Formula  Symmetry  Case  Method  Result
Hf₂SnSSe₅  P3m1, trigonal  -  GLLB-SC  calculated minimum direct band gap 1.688 eV
CdZn4STe4  I-4  -  HISS  calculated minimum direct band gap 2.477 eV
Mg₂Zn₃SSe₄  R3m, rhombohedral  +1.6% biaxial strain parallel to (10-10), zero out-of-plane strain  HSE  calculated VBM–CBM gap 2.4 eV
TiSiC₂  P-4m2, tetragonal  -  mBJ  calculated VBM–CBM gap 1.0 eV